First-principles data

crystal	case	functional	remark	result
α-cristobalite SiO2(101) with 4.9 single silanols per nm²	band of the O-H stretch of OH bonded to Hf (the lower in wavenumber of 2 such; one mode per cell) at the reacting site before the step O-HfCl(OH)2* + H2O → O-Hf(OH)3* + HCl (earlier: HfCl4 binds at O-H and loses Cl as HCl, then H2O replaces the grafted group's Cl with OH, releasing HCl (twice)), 1.6 nm² cell	r2SCAN+rVV10	such values missed their lab check in r2SCAN+rVV10	ω$_{harm}$ 3805 1/cm; anharmonic wavenumber estimated from a Morse potential 3620 1/cm; harmonic frequency ω of the deuterated analog (D for H) 2769 1/cm
($\bar{1}$11) facet of monoclinic HfO$_2$ hydroxylated to 2.3 terminal and 2.3 bridging OH sites per nm²	band of the bend of OH bonded to two Hf (the lower in wavenumber of 2 such; one mode per cell) at the reacting site before the step O-H* + InMe3 → O-InMe2* + CH4, 1.3 nm² supercell	rev-vdW-DF2	such values missed their lab check in r2SCAN+rVV10	ω$_{harm}$ 947 1/cm